Computed values

When CdHfN2 (I41/amd) is calculated with GLLB-SC, the average electron effective mass is 0.22 mₑ.